r²SCAN+rVV10 predicts that CsCrBr2Cl (Pbcn) has a largest atom-resolved magnetic moment of 3.41 μ_B, a saturation magnetization of 0.00 T and a magnetic energy difference ΔE = E_other − EFM (lowest-energy other order) of -40 meV per magnetic atom.

DFT (PBE) gives CrTiCl8 (F-43m) a largest atom-resolved magnetic moment of 1.63 μ_B, a saturation magnetization of 0.05 T and a magnetic energy difference ΔE = E_other − EFM (lowest-energy other order) of 0.0 meV per magnetic atom.

DFT (r2SCAN) gives half-Heusler MnCoSb a largest atom-resolved magnetic moment of 3.68 μ_B, a saturation magnetization of 0.73 T, a magnitude of the spin polarization at the Fermi level of 68 % and a magnetic energy difference ΔE = E_other − EFM (lowest-energy other order) of 9 meV per magnetic atom. In the lab, it shows a saturation moment per atom of 1.33 μB (C1b).

r²SCAN+U gives TiTaO4 (I41md) a largest atom-resolved magnetic moment of 0.68 μ_B, a saturation magnetization of 0.00 T and a magnetic energy difference ΔE = E_other − EFM (lowest-energy other order) of -2 meV per magnetic atom.